DFT results

Task: estimate the EAM (force field) result for Fe₂Co₅NiPd₄ (Cm).
Answer: bulk modulus B 171 GPa